Calculated properties

wurtzite gallium nitride, boron–lithium defect pair (B(Ga)–Liᵢ), charge +1
functional: r2SCAN meta-GGA
Bader charge on a single N atom at 1.5 Å from the defect centre: -1.73 e
average net Bader charge of 2 nitrogen atoms at a distance of 1.7 Å from the defect centre: -1.74 e
average net Bader charge of 2 gallium atoms at a distance of 2.6 Å from the defect centre: 1.56 e
Bader charge on a single N atom at 2.6 Å from the defect centre: -1.78 e
average net Bader charge of 2 gallium atoms at a distance of 2.7 Å from the defect centre: 1.57 e
average net Bader charge of 2 nitrogen atoms at a distance of 2.8 Å from the defect centre: -1.65 e

AlN(10-10), with one NH2 on each top Al and one H on each top N, surface N atom (bonded to 2 H and Al, and to Si of the adsorbate; 0.1 Å above the adsorbate-free surface's top heavy atom; one of 2 alike) beside intact adsorbed SiCl4, coverage 1.08 per nm²
functional: r²SCAN on r²SCAN+rVV10 geometries
ground-state Bader charge of N: -1.64 e
atoms-in-molecules (AIM) charge on N with the core vacancy present and its charge counted: -1.47 e